| Compound | Symmetry | System | Functional | Remark | Result |
|---|---|---|---|---|---|
| FeCl2(10-14) | - | reaction Fe(CO)* + CO(g) → Fe(CO)2* at a top Fe atom (originally bonded to 5 Cl), surface unit cell of 1.50 nm² | rev-vdW-DF2//r2SCAN+rVV10 | not checked against measurements; another spin state is close in energy; its electronic state is in doubt | ligand-uptake reaction energy -0.95 eV |
| lone Ag atom adsorbed on H-covered Ge(100)-2×1 (two H per dimer, one on each Ge atom) | - | - | HSE06+D3(BJ)//r2SCAN+rVV10 | the same calculation in r2SCAN+rVV10 missed its lab check on metal adatoms; it lies within the top layers, so is no ordinary adatom | energy of adsorption from the free atom (negative for stable adsorption) -1.033 eV |
| gas-phase dissociation Mn(SiH3)(CO)5⁺ → Mn(SiH3)(CO)4⁺ (rearranged) + CO | - | - | ωB97M-V//ωB97X-D3(BJ) | not checked against measurements; far from the other functionals; the double hybrid and the other functionals disagree | 0 K dissociation energy 0.89 eV |
| Hf(NH2)F3* → HfF3* + NH2* on Hf/N-terminated HfN(100) | - | - | RPBE//rev-vdW-DF2 | this method puts whole depositions too far uphill | surface reaction energy ΔE, each adsorbate in its own cell 0.68 eV |
| the reaction HCl* → Cl* + H* on Si-terminated Mo3Si(110) precovered with 8.9 Cl per nm² | - | 1.35 nm² cell | r2SCAN+rVV10//rev-vdW-DF2 | the same calculation in rev-vdW-DF2 missed its lab check on clean surfaces' barriers; the layer rearranges into a higher form than its reference, and a lower one may exist; the clean surface's value is doubtful | ΔE_a,app (covered − clean), with gas-phase reference states 1.25 eV |
| La-doped polar orthorhombic HfO2 (Pca2₁) with La on 6.25% of cation sites, compensating vacancies on 1.56% of O sites, and the dopants filling adjacent cation planes normal to b in turn | - | mechanically free Hf30La2O63 cell, single-domain switching, spacer layers turning polar and polar layers nonpolar | DFT (r2SCAN) | the same calculation in r2SCAN+rVV10 missed its lab check; another path to the same state is lower; real films switch at far lower fields | intrinsic switching field from the maximum slope of the energy path, forward 18.8 MV/cm; intrinsic coercive field from the maximum slope of the switching path, backward 11.6 MV/cm |
| cubic Si (silicon) | Fd-3m, No. 227 | Al interstitial at the perfect 60° dislocation, Burgers vector 1/2⟨110⟩, line along ⟨110⟩, glide plane (111), core structure: glide set, with a 5/7 ring and its core atoms paired along the line, one defect per 15.4 Å of line | dielectric-dependent r2SCAN hybrid on r2SCAN geometries | the same calculation in r2SCAN missed its lab check | dislocation binding energy of the defect with charge +1, positive if attractive 1.43 eV |
| amorphous In-Ga oxide (In:Ga = 1:1) | - | O atom (bonded to 2 In and 1 Ga; 3.39 Å from the defect) at an O vacancy holding one H (charge +1; as H on metal; the missing O was bonded to 3 In and 1 Ga; nearest metals In at 2.0 Å, In at 2.1 Å, Ga at 2.4 Å, In at 2.6 Å and In at 3.8 Å) | HSE06 on r2SCAN geometries | such values missed their lab check; a learned potential made the glass | ¹⁷O quadrupole coupling C_Q (eQV_zz/h) 3.14 MHz |
| C2H2 adsorbed on Al/Cu-terminated θ-CuAl2(101) | - | - | detailed balance with unit sticking on rev-vdW-DF2 | this method missed its lab check on binding energies | desorption rate constant at 200 °C, log10(k/s⁻¹) -3.8; desorption rate constant at 300 °C, log10(k/s⁻¹) -0.2; desorption rate constant at 400 °C, log10(k/s⁻¹) 2.3 |
| amorphous Si42C10O64 cell representing H-free SiOC with 9 at.% C | - | reaction Si-C + HBr → Si-Br + H-C of one molecule with one Si-C bond, at one 1.85 Å bond picked as typical, with the attacked Si bonded to 3 O and 1 C, and the leaving C to 4 Si at angles of 106°, 114° and 122° to the bond, at the transition state | r2SCAN+rVV10 | the glass is a bond-switching model; the highest of 3 saddles; a higher saddle may lie on the way; the search may have missed a lower form | d(Si–C) between the attacked and leaving atoms 1.99 Å; distance between the attacked Si and the Br of the molecule 3.18 Å; separation between the incoming molecule's Br and the transferred H 4.48 Å; d(C_leaving–H_transferred) 1.11 Å |
| In-Zn-O in the amorphous phase (In:Zn at. ratio 1:5) | - | In atom (bonded to 6 O; 3.48 Å from the defect) at an O vacancy holding two H (charge 0; as two H on metals; the missing O was bonded to 4 Zn; nearest metals Zn at 1.7 Å, Zn at 2.0 Å, Zn at 2.1 Å, Zn at 2.6 Å and In at 3.1 Å) | LAK on r2SCAN geometries | such values missed their lab check, which had only other elements; a learned potential made the glass | C_Q(¹¹⁵In) 117 MHz |
| gas-phase abstraction Mo((CH3)3CN)2(N(CH3)2)2 + H → Mo((CH3)3CN)2(CH3NCH2)(N(CH3)2) + H2 | - | - | ωB97X-D3(BJ) | - | distance between the C and H atoms of the reacting bond in the first reactant 1.10 Å; Mayer bond order of the reacting C-H bond in the first reactant 0.95; Mo partial charge in the first reactant (Hirshfeld scheme) 0.76 e; net atomic charge on the first reactant's reaction-site C from Hirshfeld population analysis -0.07 e |
| W-site Re in amorphous Ru46W28N26 | - | site-averaged | RPBE on r2SCAN geometries | not checked against measurements; a learned potential made the glass; only 2 sites gave a value; sites were chosen for an easy hop of the host's atom | vacancy binding energy, E_b, with a neighbouring W vacancy (positive if attractive) 0.14 eV; migration energy for exchange with a neighbouring W vacancy 1.40 eV; activation energy of the vacancy hop relative to that of W itself (difference in barriers minus vacancy binding) -0.05 eV |
| magnesium aluminum oxide spinel | Fd-3m, No. 227 | Pd_Mg defect, atoms exchanged with reservoirs of the pure elements | hybrid DFT (HSE06) | a hybrid suits this metal reservoir poorly; not checked against measurements | formation energy ΔE_f with the Fermi level at the center of the bandgap 7.04 eV; favored charge state for the Fermi level at the gap center 0.00 e; E_f(q = +2, E_F = E_VBM) 4.50 eV; E_f(q = +1, E_F = E_VBM) 4.76 eV; E_f(q = 0, E_F = E_VBM) 7.04 eV; E_f(q = -1, E_F = E_VBM) 11.16 eV |
| hydroxylated h-La2O3(0001) with 10.0 OH/nm² | - | reaction O-H* + Si2Cl6 → O-Si(SiCl3)Cl2* + HCl (first ligand exchange; SiCl3 = trichlorosilyl), surface cell area 1.20 nm² | HSE06-D3(BJ)//r2SCAN+rVV10 | r2SCAN+rVV10 missed its lab check on barriers; a higher saddle may lie on the way; a lower path may exist; the path ends above the lowest product, and the step's own rise may be far lower; the products lie above the transition state; the saddle covers only part of the step; the saddle may be that of another motion | overall activation energy, largest rise from any state to a later one, with desorption included 1.88 eV |
| clean In0.5Ga0.5As(110) surface | - | surface In atom (bonded to 3 As, and to 2 F of the adsorbate; 2.4 Å below the adsorbate-free surface's top heavy atom) beside reacted ClF3 (split into Cl (on As and In), F (on Ga), F (on In) and F (on Ga and In)), coverage 0.69 × 10¹⁴ cm⁻² | HSE06 ΔSCF on r2SCAN+rVV10 geometries | its lab check passed, but had no case like this; the alloy is an ordered stand-in; its calibration, in a metal, may not carry over; other products may be lower | In 3d5/2 binding energy (referenced to the vacuum level of the adsorbate-free surface, calibrated to one measured line) 449.22 eV |
| gas-phase reaction of MoOF4 with (CH3)3CNH2 giving MoO((CH3)3CNH)F3 and HF | - | - | r2SCAN-D4//ωB97X-D3(BJ) | the same calculation in ωB97M-V missed its lab check on transition metals' reaction enthalpies | molar reaction enthalpy Δ_rH at T = 298 K 17.3 kJ/mol |
| reaction NiCp(NO)* → Ni(Cp)* + NO* on Ni/Si-terminated NiSi(111) precovered with 4.3 I per nm² | - | 1.16 nm² surface supercell | harmonic transition-state theory on rev-vdW-DF2 | this method missed its lab check on clean surfaces' barriers; the layer rearranges into a higher form than its reference, and a lower one may exist; a lower path, on which other bonds change too, may exist; may be too fast, as any rise to the separated fragments isn't counted | decadic logarithm of the forward rate coefficient in s⁻¹ at 200 °C 4.2; decadic logarithm of the forward rate coefficient in s⁻¹ at 300 °C 5.6; decadic logarithm of the forward rate coefficient in s⁻¹ at 400 °C 6.6; log10 of the reactive sticking coefficient at 300 °C, neglecting site blocking by the layer 0.0 |
| reaction Ir(hfac)(CO)2* → Ir(hfac)(CO)* + CO* on Ir(100) | - | hfac: hexafluoroacetylacetonate | optB88-vdW//rev-vdW-DF2 | this method puts whole depositions too far uphill; a bond is so stretched that an adsorbate may be little more than its pieces | surface reaction energy ΔE, each adsorbate in its own cell -0.78 eV |
| GaN (gallium(III) nitride) | - | (Li_Ga + Ge_Ga) complex, charge 0, spin 1/2, about Cs symmetry, nucleus: Li with 3 N at 1.95 to 2.01 Å, part of the defect, 2.43 Å from the atom with the most spin | hybrid DFT (HSE06) | - | isotropic HFCC of ⁷Li -5.58 MHz; axial component b of the ⁷Li hyperfine tensor (A∥ = A_iso + 2b) 2.63 MHz; ⁷Li quadrupole coupling constant (QCC) -0.38 MHz; asymmetry parameter η 0.32; spin density integrated over the atom's Voronoi cell 0.022 electrons; s contribution to the site's PAW-sphere spin magnetisation -0.001 electrons |
| monoclinic hafnia | - | (W_Hf + La_Hf) complex, ground-state configuration in each charge state | DD-r2SCAN | not checked against measurements | ΔV_rel (q = +1, E_F = E_V) 7.9 Å³; relaxation volume (charge state +1, electron reservoir at the CBM) 9.1 Å³; dE_f/dε_∥ ((001) biaxial strain, tension positive, charge state +1, E_F = E_VBM) -147 meV/%; ∂E_form/∂ε for [100] uniaxial loading with free lateral relaxation, tensile strain positive, charge +1, Fermi energy at the VBM -24 meV/% |
| cleavage of Si-O in Si(CH2OH)(OH)2-OSiH3 by H3PO4 in water, Si(CH2OH)(OH)2-OSiH3 being a cluster model of either a low-k film or a silane monolayer | - | 1 M etchant, 3 more waters treated explicitly, associative channel | ωB97M-V/SMD//B3LYP-D4 | this method missed its lab check | gas-phase electronic energy component of the Gibbs free energy of activation at 25 °C -105.4 kJ/mol; continuum solvation contribution to the Gibbs energy of activation at 25 °C 93.1 kJ/mol; contribution of the zero-point energy change to the free energy of activation at 25 °C 10.7 kJ/mol; finite-temperature enthalpy correction to the Gibbs free energy barrier (without ZPVE) at 25 °C -8.4 kJ/mol; contribution of the entropy of activation to ΔG‡ at 25 °C (−TΔS‡) 74.3 kJ/mol |
| wurtzite Al0.75Y0.25N(0001) film sandwiched between two Ni(111) electrodes under short-circuit boundary conditions | - | t_FE = 8 cation layers, ordered alloy (minority-cation zigzag chains), Ni (fcc) strained to the FE, abrupt interfaces, single domain | RPBE on r2SCAN+rVV10 geometries | the same calculation in r2SCAN+rVV10 missed its lab check; includes any change in the interface's bonding | Φ_n(P away from electrode) − Φ_n(P toward electrode) -0.40 eV |
| (110) surface of tantalum carrying 0.8 Br per nm² on the terrace | - | etch step *Ta + *Br → TaBr(g) (the Ta is an adatom, and takes Br from the terrace), surface unit cell of 1.23 nm² | rev-vdW-DF2//r2SCAN+rVV10 | not checked against measurements; its electronic state is in doubt; the open-shell product is less sure | net reaction energy after product desorption 7.21 eV |